Calculations on a neutral K vacancy (9-fold site) in Cs3RbK2Bi2 (space group P3m1) (32-atom cell, from the pure elements) with BEEF-vdW (remark: doubtful: it includes the strain energy of another functional's geometry) yield a formation energy of 0.89 eV. Calculations on a neutral Al monovacancy (V_Al) (next to 6 Al, 3 Co and 3 Cu) in CoCu2Al4 (space group R-3m) (relative to the pure elements, supercell of 28 atoms) with r2SCAN (remark: doubtful) yield a formation energy of 1.69 eV.